DD-PBE0 run on O vacancy in amorphous In–Ga–O with a cation ratio In:Ga of 1:2, structure 3, 180 atoms per cell (remark: a learned potential made the glass; not checked against measurements; the highest saddle's energy is only estimated) finished: minimax barrier for long-range diffusion starting at the lowest-energy site, charge state +2 = 1.15 eV